Calculated properties

Q: What does SCAN+rVV10 give for Co4Mn3Fe in Im-3m?
A: The volume is 11.2 Å^3/atom.

Q: What does PBEsol give for Ba2Cu2STeSe in Cm?
A: The volume is 24.9 Å^3/atom.

Q: What does r²SCAN+rVV10 give for ZrCo2P2 in P-3m1?
A: The volume is 13.8 Å^3/atom.

Q: What does HSE06 give for In2Ga3P4Sb in R3m ((0001) biaxial strain, ε = +0.8%)?
A: The volume is 24.4 Å^3/atom.

Task: estimate the r²SCAN+D3(BJ) result for ordered PtSe1.5Te0.5 in P3m1 (uniaxially strained by -1% along [1-100]).
Answer: volume 21.7 Å^3/atom

Task: estimate the HISS result for BaCdIn3 in I-4m2.
Answer: volume 29.2 Å^3/atom

Task: estimate the PET-OMat-S (machine-learned potential) result for TiIrRhCd in F-43m.
Answer: volume 15.8 Å^3/atom

Q: What does r2SCAN give for LiIrBi2O6 in R3?
A: The volume is 12.6 Å^3/atom.

Q: What does r2SCAN give for Pd3TeSe5 in R3?
A: The volume is 21.2 Å^3/atom.

Q: What does HSE06 give for KLi2As in Pmmn?
A: The volume is 23.2 Å^3/atom.

Q: What does BLYP give for Na2Pd3O4 in Immm (-2% uniaxial strain along [001])?
A: The volume is 13.0 Å^3/atom.

Task: estimate the HSE06 result for TiRh2Al in P4/mmm.
Answer: volume 14.0 Å^3/atom

Q: What does PBEsol give for SnGeSi4 in I-4m2?
A: The volume is 22.6 Å^3/atom.

Task: estimate the HSE06 result for Ti8CN in Fm-3m.
Answer: volume 14.5 Å^3/atom

Q: What does HSE12 give for CuGeP2 in I-42d?
A: The volume is 18.7 Å^3/atom.

Task: estimate the SevenNet-l3i5 (machine-learned potential) result for Cu2SiS3 in Cmc21 (+1% uniaxial strain along [100]).
Answer: volume 17.9 Å^3/atom